First-principles data

Calculations on CuSnS2 (P4mm) with DFT (LDA) yield a DOS within ~0.2 eV of E_F of 0.362 states/eV per atom and an avg. Fermi velocity v_F of 5.899 10⁵ m/s.